Compound	Space group	Functional	Principal EFG component Vzz at the Fe site [×10²¹ V/m²]	η of the EFG at Fe
Fe1 La4	No. 43	r2SCAN	-10.4	0.48